Simulation summary

With PBEsol on HSE06 geometries, we obtain for Mg on B's site in BN (F-43m) (charge +1, spin 1, about C3v symmetry, nucleus: Mg with 4 N at 1.82 to 1.85 Å, part of the defect, 1.85 Å from the atom with the most spin) (remark: probably depends on the cell's size; the isotropic part lacks core polarization) a ²⁵Mg Fermi contact term a_iso of 3.12 MHz and an axial component b of the ²⁵Mg hyperfine tensor (A∥ = A_iso + 2b) of 1.03 MHz.
Calculations on a nearest-neighbor N_O–Al_Mg pair in periclase (magnesium monoxide) (charge +1, spin 1/2, about C2v symmetry, nucleus: Mg with 5 O at 2.10 to 2.11 Å and 1 N at 2.24 Å, 2.24 Å from the atom with the most spin) with PBEsol on HSE06 geometries (remark: the isotropic part lacks core polarization) yield a ²⁵Mg Fermi contact term a_iso of 2.13 MHz and an axial component b of the ²⁵Mg hyperfine tensor (A∥ = A_iso + 2b) of -0.15 MHz.
Calculations on a nearest-neighbor Mg_Zn–Ag_Zn pair in wurtzite zinc monoxide (charge 0, spin 1/2, about C1 symmetry, nucleus: Mg with 4 O at 1.92 to 1.96 Å, part of the defect, 3.37 Å from the atom with the most spin) with r2SCAN on HSE06 geometries (remark: the isotropic part lacks core polarization) yield a ²⁵Mg Fermi contact term a_iso of 0.60 MHz and an axial component b of the ²⁵Mg hyperfine tensor (A∥ = A_iso + 2b) of -0.11 MHz.
With PBEsol on HSE06 geometries, we obtain for a nearest-neighbor V_O–Mg_Hf pair in hafnium(IV) oxide (HfO2) (Pca2_1) (charge +1, spin 1/2, on the O site with 3 Hf at a mean 2.10 Å, about C1 symmetry, nucleus: Mg with 6 O at 2.05 to 2.27 Å, part of the defect, 2.24 Å from the atom with the most spin) (remark: this charge is never the stable one; the electron may be partly the host's own; the isotropic part lacks core polarization) a ²⁵Mg Fermi contact term a_iso of 1.58 MHz and an axial component b of the ²⁵Mg hyperfine tensor (A∥ = A_iso + 2b) of -0.20 MHz.
With DD-PBE0 on HSE06 geometries, we obtain for a nearest-neighbor Mg_Ga–Mg_Ga pair in beta-gallium sesquioxide (C2/m) (charge 0, spin 1, on the Ga site with 4 O at a mean 1.84 Å and the Ga site with 6 O at a mean 2.00 Å, about C1 symmetry, nucleus: Mg with 4 O at 1.87 to 1.99 Å, part of the defect, 1.97 Å from the atom with the most spin) (remark: the isotropic part lacks core polarization) a ²⁵Mg Fermi contact term a_iso of 3.00 MHz and an axial component b of the ²⁵Mg hyperfine tensor (A∥ = A_iso + 2b) of 0.12 MHz.
With DD-PBE0 on HSE06 geometries, we obtain for a nearest-neighbor Mg_Si–Al_Si pair in 4H-carborundum (P6_3mc) (4H polytype, charge -1, spin 1, on the hexagonal site of Si and the quasi-cubic site of Si, about Cs symmetry, nucleus: Mg with 4 C at 2.06 to 2.15 Å, part of the defect, 2.13 Å from the atom with the most spin) (remark: the isotropic part lacks core polarization) a ²⁵Mg Fermi contact term a_iso of 4.84 MHz and an axial component b of the ²⁵Mg hyperfine tensor (A∥ = A_iso + 2b) of 1.66 MHz.
Calculations on Mg on Ga's site next to Mn on Ga's site in wurtzite GaN (P63mc) (charge 0, spin 3/2, about Cs symmetry, nucleus: Mg with 4 N at 2.02 to 2.12 Å, part of the defect, 3.18 Å from the atom with the most spin) with DD-PBE0 on HSE06 geometries (remark: the isotropic part lacks core polarization) yield a ²⁵Mg Fermi contact term a_iso of -0.75 MHz and an axial component b of the ²⁵Mg hyperfine tensor (A∥ = A_iso + 2b) of -0.14 MHz.
Calculations on Mg on Zr's site next to N on O's site in monoclinic ZrO2 (P21/c) (charge +2, spin 1/2, on the O site with 3 Zr at a mean 2.09 Å, about C1 symmetry, nucleus: Mg with 4 O at 1.94 to 2.03 Å and 1 N at 2.03 Å, part of the defect, 2.03 Å from the atom with the most spin) with r2SCAN on HSE06 geometries (remark: the isotropic part lacks core polarization) yield a ²⁵Mg Fermi contact term a_iso of -11.0 MHz and an axial component b of the ²⁵Mg hyperfine tensor (A∥ = A_iso + 2b) of -1.48 MHz.
Calculations on a nearest-neighbor Zn_Al–Mg_Al pair in wurtzite aluminium nitride (P6_3mc) (charge +1, spin 3/2, about C1 symmetry, nucleus: Mg with 4 N at 1.98 to 2.25 Å, part of the defect, 2.25 Å from the atom with the most spin) with DD-PBE0 on HSE06 geometries (remark: the ground state is unsure; the isotropic part lacks core polarization) yield a ²⁵Mg Fermi contact term a_iso of 4.50 MHz and an axial component b of the ²⁵Mg hyperfine tensor (A∥ = A_iso + 2b) of -0.58 MHz.
Calculations on a nearest-neighbor Mg_Al–Ga_Al pair in sapphire (aluminum(III) oxide) (charge +1, spin 1, about C1 symmetry, nucleus: Mg with 6 O at 1.94 to 2.34 Å, part of the defect, 2.34 Å from the atom with the most spin) with r2SCAN on HSE06 geometries (remark: the isotropic part lacks core polarization) yield a ²⁵Mg Fermi contact term a_iso of 1.03 MHz and an axial component b of the ²⁵Mg hyperfine tensor (A∥ = A_iso + 2b) of -0.26 MHz.
With PBEsol on HSE06 geometries, we obtain for a nearest-neighbor Mg_Si–Ge_Si pair in α-quartz silicon(IV) oxide (P3_221) (charge -1, spin 1/2, about C1 symmetry, nucleus: Mg with 4 O at 1.83 to 1.97 Å, part of the defect, 1.97 Å from the atom with the most spin) (remark: HSE06, which gave the structure, may spread the hole too far; the isotropic part lacks core polarization) a ²⁵Mg Fermi contact term a_iso of 3.63 MHz and an axial component b of the ²⁵Mg hyperfine tensor (A∥ = A_iso + 2b) of 0.10 MHz.